Calculated properties

Compound & Space group & Functional & ΔE_mix vs. Pmm2 Cd3ZnSe4 and Pmm2 Cd3ZnS4 [meV per atom] \\
\hline
Cd3ZnSe3S & Pm, No. 6 & DFT-LDA & 2.083 \\